DFT results

With PBEsol, we obtain for the (100) surface of ScAgGa (Immm) (6.7 Å film) a calculated band gap of 0.00 eV.